r2SCAN+U+rVV10 gives TiGeO3 (R-3, No. 148) an E_exf of 15.8 meV/Å^2 and an exfoliation energy without dispersion correction of 2.88 meV/Å^2.